Calculated properties

With PBEsol, we obtain for tetragonal Ca₂La₄In₂SO (space group I4/mmm, tetragonal) (remark: doubtful: the cell and its end members may not have kept one structure) an E_mix (ref. CaLa₂InO and CaLa₂InS, both P4/mmm) of -4.490 meV per atom.